{"compound": "K₂CdNp₃O₁₂", "space_group": "No. 2", "method": "r2SCAN+U", "saturation magnetic polarisation Js [T]": 0.034}
{"compound": "In₃VF₆", "space_group": "No. 58", "method": "r2SCAN+U", "saturation magnetic polarisation Js [T]": 0.13}
{"compound": "NaCe₅Te₈", "space_group": "No. 82", "method": "r2SCAN+rVV10", "saturation magnetic polarisation Js [T]": 0.026}
{"compound": "Y6Zn5", "space_group": "Immm", "method": "DFT (r2SCAN)", "saturation magnetic polarisation Js [T]": 0.015, "Fermi-level spin polarization [%]": 8}